Calculated properties

mBEEF predicts that the (100) surface plane of Zr₂AgAl (space group I4/mmm, no. 139) (film 4.3 angstroms in thickness) has an electronic density of states near the Fermi level (within about 0.2 eV) of 1.674 states/eV per atom.
PET-OMAD-S (machine-learned potential) predicts that the (001) surface plane of Ta₂V₂C₃ (space group C2/m, no. 12) (film 5.0 angstroms in thickness) has a γ_surf of 2.36 J m⁻².
TASK gives the (110) surface plane of Mg₅Ni (space group P4/mmm, no. 123) (film 8.8 angstroms in thickness) an electronic density of states near the Fermi level (within about 0.2 eV) of 0.440 states/eV per atom.
MACE-MPA-0 (machine-learned potential) gives MnFe₆Ge₆ (space group P6/mmm, no. 191) an elastic tensor component C44 of 48.32 GPa, a ν (Hill average) of 0.287, an aggregate compressional wave velocity V_P of 5.117 km s⁻¹, a shear sound speed (polycrystalline) of 2.796 km s⁻¹ and a θ_D^el of 390.1 K.
HSE06 gives the (110) surface plane of YZr₄Ru₅ (space group P4/mmm, no. 123) (film 4.6 angstroms in thickness) a calculated E_g of 0.00 eV.
HISS gives the (11-20) surface plane of Cu₆InSn (space group P-6m2, no. 187) (film 8.1 angstroms in thickness) (remark: doubtful) an electronic density of states near the Fermi level (within about 0.2 eV) of 0.228 states/eV per atom.
SevenNet-l3i5 (machine-learned potential) predicts that the (100) surface of MgTiIrPt (space group I-4m2) (6.2 Å film) has a γ_surf of 1.40 J m⁻².
r2SCAN0 gives S substituting for O (5-fold site) in NaLaTiO4 (space group P4/nmm) (12.5% S) a calculated maximum bandgap in the neighbourhood of the Fermi energy of 3.737 eV and a calculated E_gap (HOMO-LUMO) of 3.737 eV.
HSE06 predicts that the neutral Va_Nb defect in Cs₂NbBr₂I₄ (space group I4/mmm, no. 139) (36-atom host supercell, chemical potentials taken from the elemental phases) (remark: doubtful: it includes the strain energy of another functional's geometry) has a formation enthalpy of 4.47 eV.
PBEsol gives Mg₃ZrAu₂ (space group Pmc2₁, no. 26) a K_0 of 75 GPa.
PBEsol gives the Pd_Sn defect in SnS₂ (tin(IV) sulfide) (space group I4₁/amd, no. 141) (substitution level 1/8) a substitution energy E_sub of 0.40 eV.
r2SCAN predicts that the (110) surface plane of PtNiGa (space group C2/m, no. 12) (film 10.2 angstroms in thickness) has a calculated E_g of 0.00 eV.